Computed values

* M'-type LuTaO4: r2SCAN highest vibration at Γ, without the longitudinal shift 821 cm⁻¹, strongest Raman line between 700 and 1400 cm⁻¹ 821 cm⁻¹, scattering efficiency of the strongest Raman line between 700 and 1400 cm⁻¹ 258.6 10⁻⁹ per cm and steradian, share of the strongest Raman line between 700 and 1400 cm⁻¹ in the spectrum's area 33 %, scattering efficiency of all the Raman lines between 700 and 1400 cm⁻¹, longitudinal ones aside 262.9 10⁻⁹ per cm and steradian
* Na3Cu2FeO6 [C2/m]: r2SCAN+U highest vibration at Γ, without the longitudinal shift 559 cm⁻¹, share of the strongest infrared line in the strength of all 40 %, strength of the strongest infrared line 2537 km/mol per formula unit, strength per volume of all the infrared lines 51.07 km/mol per Å³, frequency of the strongest infrared line 368 cm⁻¹
* Sr2Pd3Sb4 [I4/mmm, No. 139]: r2SCAN highest vibration at Γ, without the longitudinal shift 182 cm⁻¹
* Hf2ZrN4 [Cmcm, No. 63]: r2SCAN highest vibration at Γ, without the longitudinal shift 718 cm⁻¹
* Zn(N3)2 [P21/c, No. 14]: r2SCAN+rVV10 highest vibration at Γ, without the longitudinal shift 2278 cm⁻¹, scattering efficiency of the strongest Raman line between 120 and 400 cm⁻¹ 180.4 10⁻⁹ per cm and steradian, share of the strongest Raman line between 120 and 400 cm⁻¹ in the spectrum's area 13 %, scattering efficiency of all the Raman lines between 120 and 400 cm⁻¹, longitudinal ones aside 528.8 10⁻⁹ per cm and steradian
* Mg4Nb2O9 [P-3c1, No. 165]: r2SCAN highest vibration at Γ, without the longitudinal shift 807 cm⁻¹, strongest Raman line between 120 and 400 cm⁻¹ 146 cm⁻¹, scattering efficiency of the strongest Raman line between 120 and 400 cm⁻¹ 63.3 10⁻⁹ per cm and steradian, share of the strongest Raman line between 120 and 400 cm⁻¹ in the spectrum's area 13 %, scattering efficiency of all the Raman lines between 120 and 400 cm⁻¹, longitudinal ones aside 200.9 10⁻⁹ per cm and steradian
* La2MgMnO6 [R-3]: r2SCAN highest vibration at Γ, without the longitudinal shift 725 cm⁻¹, share of the strongest infrared line in the strength of all 24 %, strength of the strongest infrared line 2323 km/mol per formula unit, strength per volume of all the infrared lines 81.67 km/mol per Å³, frequency of the strongest infrared line 377 cm⁻¹
* Ti3SnO8 [P2/m]: r2SCAN highest vibration at Γ, without the longitudinal shift 799 cm⁻¹